DFT results

Q: What does r²SCAN give for the Mg_Zr–Hf_Zr pair in monoclinic ZrO2 (charge state -2) (remark: such values missed their lab check, which had only other elements)?
A: The initial-state Zr 3d core-level binding energy shift relative to the pristine crystal for an atom 3.9 Å from the defect center is -0.48 eV, the initial-state Zr 3d core-level binding energy shift relative to the pristine crystal for an atom 4.0 Å from the defect center is -0.29 eV and the initial-state Zr 3d core-level binding energy shift relative to the pristine crystal for an atom 5.0 Å from the defect center is -0.50 eV.

Task: estimate the ωB97X-D3(BJ) result for the exchange reaction YCl3(g) + Zn(C2H5)2(g) → Y(C2H5)Cl2(g) + Zn(C2H5)Cl(g).
Answer: first reactant's reacting Y–Cl bond length 2.43 Å, Mayer's bond order for the reacting yttrium-chlorine bond in the first-listed reactant 1.02, Y partial charge in the first reactant (Hirshfeld scheme) 0.87 e, reacting Zn-C bond distance in reactant 2 1.96 Å, Zn-C Mayer BO (reacting bond, reactant 2) 0.97 and net atomic charge of Zn in the second reactant from Hirshfeld analysis 0.48 e

Task: estimate the r²SCAN+rVV10 result for nonpolar layered hexagonal AlN with its layers kept flat and 16.7% of its cation sites taken by Y in unbroken chains along c (Al40Y8N48 periodic cell, no epitaxial constraint, relaxed lattice).
Answer: effective coordination number of aluminum 4.0, mean bond length around Al 1.944 Å, effective coordination number of yttrium 4.9, mean bond length around Y 2.216 Å, effective coordination number of nitrogen 3.9 and mean bond length around N 1.972 Å

Q: What does r²SCAN+rVV10 give for HCOOH adsorbed on fluorinated rutile SnO2(110), with 4.7 terminal F and 4.7 bridging F per nm² (coverage 0.78 per nm², intact) (remark: not checked against measurements; depends on the slab's thickness)?
A: The E_slab+ads − E_slab − E_ads,free is -0.74 eV.